DFT results

Formula  Space group  Theory  Formation enthalpy [eV per atom]
RuC₄O₄I₂  C2/c  r²SCAN+rVV10  -0.7
KRb₃Cs₂Cl₆  C2/m  r²SCAN+rVV10  -2.3
ZnPtPuO6  P-31c  DFT-r2SCAN  -1.7
FeLiKCl₄  P2₁  r²SCAN+U+rVV10  -1.7
Y7Ni2Se2  Imm2  DFT-r2SCAN  -0.9
BiSn₄Sr₃  I4/mcm  DFT-r2SCAN  -0.7
MnMgSi₂O₆  Pbca  r²SCAN+U  -2.9
Ni₁₂Cr₃W  P4/mmm  DFT-r2SCAN  0.0
AlAu₂Zr₃  P4/mmm  DFT-r2SCAN  -0.5
Pt₂BaP₂  P4/nmm  DFT-r2SCAN  -0.9
Ag₂Rh₂La₃Ge₄  Immm  DFT-r2SCAN  -0.8
AlNaH₃BP₂O₁₀  C2/c  DFT-r2SCAN  -2.3